When Os3 Pd4 in No. 12 (with the lattice vectors of Fe3Pd4) is calculated with r2SCAN, the K_0 is 321 GPa.

When Be1 Hg6 Te7 in No. 146 is calculated with r2SCAN, the K_0 is 42 GPa.

When Ca1 N2 Zr1 in No. 122 is calculated with r2SCAN (remark: doubtful: the cell is unstable against strain in DFT), the K_0 is 72 GPa.

We ran PET-OMat-S (machine-learned potential) on As1 C2 Mn4 Si1 in No. 187 (remark: not the ground state) and found that its K_0 is 148 GPa.

When B5 Bi2 P1 Sb2 in No. 44 is calculated with PET-OMAD-S (machine-learned potential), the K_0 is 98 GPa.

We ran PBEsol on Cd3 Zr1 in No. 221 and found that its K_0 is 90 GPa.

When Ag1 Ca2 in No. 189 is calculated with PET-OMAD-S (machine-learned potential), the K_0 is 30 GPa.

When indium arsenate in No. 14 is calculated with SevenNet-l3i5 (machine-learned potential), the K_0 is 164 GPa.

When As1 Sc4 Se3 in No. 139 is calculated with r2SCAN, the K_0 is 87 GPa.

We ran SevenNet-l3i5 (machine-learned potential) on Cu2 Hg1 O4 Si1 in No. 31 and found that its K_0 is 97 GPa.

When Cd2 Pb2 Se1 Te3 in No. 139 is calculated with PET-MAD-S 1.6 (machine-learned potential), the K_0 is 44 GPa.

We ran SG4 on Hg1 Ir7 in No. 225 and found that its K_0 is 343 GPa.